[PBEsol on r2SCAN+rVV10 geometries] ferroelectric o-phase (Pca21) Hf0.5Zr0.5O2 (001) layer between two grounded Ti-terminated TiN (111) contacts, 8 cation planes thick, ordered alloy, rock-salt TiN strained to the film, abrupt single-domain model, polarization relative to cubic fluorite, 1/2 O removed per outermost cation at the top interface, polarized toward the top interface (remark: not checked against measurements; the film became distorted at an interface): out-of-plane electric field Ez inside the film (negative if antiparallel to P) = -2.8 MV/cm
[rev-vdW-DF2//r2SCAN+rVV10] hydroxylated MgO(111), with 13.1 bridging OH per nm², etch step *Mg + *OH + HF(g) → *Mg-F + H2O(g) (HF turning OH into H2O), 0.91 nm² cell (remark: not checked against measurements; the saddle may be that of another motion): energy barrier from the adsorbed reactants to the transition state = 1.06 eV, transition-state energy relative to the separated reactants = 0.22 eV, E(TS) − E(adsorbed products) = 1.71 eV
[rev-vdW-DF2] reaction AlH3(N(CH3)3)* → AlH3* + N(CH3)3* on Ru(0001) precovered with 2.5 acac per nm², 1.59 nm² cell, acac: acetylacetonate (remark: this method missed its lab check on clean surfaces' barriers; the barrier may be too high, as the path starts above the reactants' lowest state; only an estimate, as no saddle converged; the clean surface's cell may differ in width): coverage-induced shift of the transition-state energy from its clean-surface value, both relative to the gas phase = 1.64 eV
[HSE06 ΔSCF on r2SCAN+rVV10 geometries] amorphous InGaZnO4 with 6.9 OH per nm², N atom (bonded to 2 C and Ta, and to Ga of the surface) of intact adsorbed Ta(NMe2)5, coverage 0.86 per nm² (remark: not checked against measurements; one small patch, and a learned potential made the glass; the surface is metastable, as it has a lower form; at best metastable, as a reacted form is lower): ΔBE(N 1s) referenced to N with 2 C neighbors and one Ta neighbor in gaseous Ta(NMe2)5, 5-atom average = 0.13 eV
[r2SCAN ΔSCF on HSE06 geometries] SiO2 on the polar faces of GaN, O atom (bonded to 1 Si at 1.59 Å and 1 Ga at 1.81 Å with an angle of 125°; 4.3 Å from the defect's centre; 1.0 Å into the amorphous SiO2 from the interface at the Ga face (0001) of GaN) at an N vacancy with added O (charge -1; 1.4 Å into the GaN from the interface at the Ga face (0001) of GaN) in a stack (remark: atoms' shifts narrowly missed their lab check; one small model of the interface): XPS binding-energy shift of O 1s from the same atom's defect-free value = -1.38 eV
[HSE06 ΔSCF on r2SCAN+rVV10 geometries] amorphous HfO2 with 6.7 OH groups/nm², C atom (bonded to 2 H and 2 F) of intact adsorbed CH2F2, θ = 0.84 nm⁻² (remark: not checked against measurements; one small patch, and a learned potential made the glass; less sure, as electrons probably drifted into a level that the hole pulls down): ΔBE(C 1s) vs. C bonded to 2 H and 2 F in CH2F2(g) = -1.37 eV
[rev-vdW-DF2] decomposition of adsorbed COH to adsorbed OH and adsorbed atomic carbon on Al-terminated NiAl(100) (remark: this method missed its lab check; the saddle has no imaginary mode on a rigid slab): forward barrier Ea,fwd, referenced to the adsorbed reactant = 0.32 eV
[r2SCAN ΔSCF on r2SCAN+rVV10 geometries] NH/TiN(111) (1 ML, bulk-continuation N sites), N atom (in C6H18N3Zr; bonded to 2 C and Zr; accepting an H bond from N; one of 3 alike) of the adsorbed product of the step N-H* + Zr(NMe2)4 → N-Zr(NMe2)3* + HNMe2, θ = 1.08 nm⁻² (remark: not checked against measurements; an idealized termination; the product may have lower forms): initial-state part of the N 1s shift (relative to N bonded to 2 C and Zr in gaseous Zr(NMe2)4, after adding the adsorbate-free surface's work function) = -1.00 eV
[harmonic transition-state theory on RPBE//rev-vdW-DF2] the reaction SiH3N(CH3)2* → N(CH3)2* + SiH3* on Ni/Si-terminated NiSi(111) precovered with 1.9 (EtCp) per nm², 1.54 nm² cell (remark: any barrier to entering the layer is left out; may be too fast, as any rise to the separated fragments isn't counted): log10 of the reactive sticking probability at 300 °C, assuming no blocking by the layer = -13.6
[r2SCAN with HSE06 band edges] zircon-type ZrSiO4, Pd_Si (remark: the carriers may be the host's own; a charge may not be stable): maximum stable charge state = 2 e
[harmonic transition-state theory on rev-vdW-DF2] reaction MoO2(acac)2* → MoO2(CH3C(O)CC(CH3)O)(acac)* + H* on Mo(110) precovered with 4.6 H per nm², 1.75 nm² cell, acac: acetylacetonate (remark: this method missed its lab check on clean surfaces' barriers; may be too fast, as any rise to the separated fragments isn't counted): log10 of the reactive sticking probability at 300 °C, assuming no blocking by the layer = 0.0
[binary-encounter-Bethe (BEB) theory on G0W0 levels//ωB97X-D3(BJ)] gaseous PH2(OMe), name: methoxyphosphine (remark: not checked against measurements): total ionisation cross section σ_ion for 100 eV electrons = 8.70 Å², total ionisation cross section σ_ion for 200 eV electrons = 6.89 Å², total ionisation cross section σ_ion for 500 eV electrons = 4.03 Å², total ionisation cross section σ_ion for 1000 eV electrons = 2.44 Å²
[r2SCAN+rVV10] a shorted capacitor of wurtzite AlN (0001) between Al(111) electrodes, 8 cation planes thick, fcc Al strained to fit the film, abrupt single-domain model, polarized from bottom to top, with one N vacancy in the layer of cation plane 2 from the bottom, one per 58 Å², neutral cell, planes counted from the interface that the polarization points away from (remark: not checked against measurements; an electrode reconstructed): cation ⟨q_Bader⟩ in cation layer 1 = 2.37 e, cation ⟨q_Bader⟩ in cation layer 2 = 2.19 e, cation ⟨q_Bader⟩ in cation layer 3 = 2.40 e, cation ⟨q_Bader⟩ in cation layer 4 = 2.40 e, cation ⟨q_Bader⟩ in cation layer 5 = 2.40 e, cation ⟨q_Bader⟩ in cation layer 6 = 2.40 e
[RPBE on rescaled r2SCAN geometries] excess bromine atom in a-Ti37Al27C36, in one cell, at the highest saddle of the easiest endless path, with nearby atoms Al 2.35, Ti 2.44, Al 2.60, Ti 2.64, Al 2.69 Å away, without zero-point energy (remark: not checked against measurements; a most stable site has a host atom moved to another place, and a lower one may have been missed; for H in metallic glasses such barriers are mostly above the measured ones; a learned potential made the glass): diffusion activation energy = 3.84 eV
[PBEsol on HSE06 geometries] 4H-SiC, vanadium substitutional on silicon, 4H polytype, charge -1, spin 1, on the quasi-cubic site of Si, about C3v symmetry, nucleus: V with 4 C at 2.02 to 2.06 Å, part of the defect and with the most spin (remark: not checked against measurements): CQ(⁵¹V) = -1.19 MHz
[r2SCAN+rVV10] (001)-oriented polar orthorhombic Hf0.5Zr0.5O2 (space group Pca2_1) between short-circuited (110)-oriented molybdenum electrodes, film: ordered alloy of 8 cation planes, electrodes: bcc Mo strained to the film, interfaces: abrupt, single domain, P reference: cubic fluorite, added H at top interface: 1/2 per outermost cation, P direction: away from top interface (remark: not checked against measurements): out-of-plane electric field Ez inside the film (negative if antiparallel to P) = 0.0 MV/cm
[r2SCAN+rVV10//rev-vdW-DF2] the reaction CoCp2(g) + 20 N2O(g) → Co(s) + 10 CO2(g) + 5 H2(g) + 20 N2(g) (remark: this method missed its lab check, putting depositions too far uphill): reaction energy from total electronic energies = -48.50 eV, Gibbs reaction energy at 200 °C, all gases at 1 bar each = -59.51 eV, Gibbs reaction energy at 300 °C, all gases at 1 bar each = -61.46 eV, Gibbs reaction energy at 400 °C, all gases at 1 bar each = -63.46 eV
[r2SCAN+rVV10] Co_2 cluster adsorbed on the α-cristobalite SiO2(101) surface at a coverage of 4.9 single silanols/nm², most stable 3D or vertical isomer: shortest Co-Co internuclear distance in the cluster = 2.17 Å, d_min(O_surf) = 2.04 Å, qB(cluster) = 0.18 e, net spin magnetisation of the cluster by Hirshfeld partitioning = 4.0 μB, cluster/support interaction energy with the isolated cluster kept at its adsorbed geometry (positive for attraction) = 1.41 eV
[PBEsol on r2SCAN geometries] Y atom occupying an Ti site in amorphous TiSi, average over sites (remark: not checked against measurements; a learned potential made the glass): substitution energy with bulk Y and bulk Ti as reference states = 0.55 eV
[r2SCAN+rVV10] tetragonal GaAlSb2 (P-4m2, no. 115), B_i, ordered phase of the alloy: B–Ga nearest-neighbour bond length for charge -1 = 2.04 Å
[r2SCAN with HSE06 band edges] zincblende ZnS (F-43m, no. 216), C_i (remark: a lower state may be missing): maximum stable charge state = 3 e, minimum stable charge q_min = -2 e
[HSE06 ΔSCF] GaN capped with Si3N4 on its polar surfaces, N atom (bonded to 2 Si at 1.73 Å and 1 Ga at 1.94 Å; 2.6 Å from the defect's centre; 1.2 Å into the amorphous Si3N4 from the interface at the Ga face (0001) of GaN) at an N vacancy (charge 0; spin moment 1 μB; 3.4 Å into the amorphous Si3N4 from the interface at the Ga face (0001) of GaN) in a stack (remark: atoms' shifts narrowly missed their lab check; one small model of the interface; the mean of any spin-split line; includes this model's interface dipole): N 1s CLS vs. the mean BE in the defect-free GaN interior = -0.35 eV
[HISS] rutile GeO2 (P42/mnm), Hg on Ge's site, net spin 0 μB at charge +2 and 1 μB at charge +1 (remark: such values missed their lab check): free-to-bound emission linewidth at 0 K (electron capture in charge state +2) = 0.67 eV
[r2SCAN ΔSCF on r2SCAN+rVV10 geometries] clean monoclinic ZrO2(-111) slab, C atom (bonded to H, N and 2 C; one of 2 alike) of intact adsorbed SiH3(NiPr2), θ = 0.75 nm⁻² (remark: its lab check passed, but had no case like this): BE(C 1s) relative to E_vac of the surface prior to adsorption (single-line experimental calibration) = 290.25 eV